Calculated properties

- pristine (110) facet of rutile-phase SnO2, etch step Br2(g) → Br (on 1 O) + Br (on 1 Sn) (Br2 breaking its Br-Br bond), 1.29 nm² cell: r2SCAN+rVV10 (remark: may be too low, as electrons may enter the slab's coarsely sampled conduction band; sensitive to the slab's thickness; charges from the smooth valence density) transition-state Bader charge summed over all atoms of the incoming gas -0.14 e
- dehydroxylated α-quartz SiO2(0001) with siloxane bridges, etch step (*O)3SiF + HF(g) → (*O)2SiF2 + *OH (HF breaking the Si-O back bond; once the site has reacted with 1 HF), 1.44 nm² cell: r2SCAN+rVV10 (remark: charges from the smooth valence density) transition-state Bader charge summed over all atoms of the incoming gas -0.09 e, overall Bader (AIM) charge on the atoms of gas-phase origin with the products adsorbed on the surface -0.17 e